{"compound": "tetragonal Rb2SrYbAs2", "space_group": "P-4m2", "method": "HSE06", "theoretical E_g [eV]": 1.32}